Crystal  Space group  Case  Functional  Result
spinel WNa2O4  -  temperature: 600, carriers: electrons, doping: 19  r²SCAN+U  thermoelectric power factor (PF) anisotropy ratio, best/worst axis, with electron doping optimised for the best axis (AMSET, T = 600 K) 1.0; peak n-type ZT at 600 K with an assumed lattice thermal conductivity 0.06; electron deformation potential 1.1 eV; ε∞ (AMSET input) 2.7; relative permittivity εr (static, AMSET input) 5.7
GaAuTeS  Cc, #9  temperature: 600, carriers: electrons, doping: 19  r²SCAN  thermoelectric power factor (PF) anisotropy ratio, best/worst axis, with electron doping optimised for the best axis (AMSET, T = 600 K) 2.9; peak n-type ZT at 600 K with an assumed lattice thermal conductivity 0.58; electron deformation potential 1.1 eV; ε∞ (AMSET input) 8.6
LaBO3  Pnma  temperature: 600, carriers: electrons, doping: 19  r²SCAN  thermoelectric power factor (PF) anisotropy ratio, best/worst axis, with electron doping optimised for the best axis (AMSET, T = 600 K) 2.8; peak n-type ZT at 600 K with an assumed lattice thermal conductivity 0.02; electron deformation potential 4.1 eV; ε∞ (AMSET input) 3.6; relative permittivity εr (static, AMSET input) 14.1; effective energy of the polar optical phonons 52 meV
Al8SbAs7  F-43m  temperature: 600, carriers: electrons, doping: 19  r²SCAN  thermoelectric power factor (PF) anisotropy ratio, best/worst axis, with electron doping optimised for the best axis (AMSET, T = 600 K) 1.0; peak n-type ZT at 600 K with an assumed lattice thermal conductivity 0.43; electron deformation potential 2.0 eV; ε∞ (AMSET input) 8.5; relative permittivity εr (static, AMSET input) 10.5; effective energy of the polar optical phonons 48 meV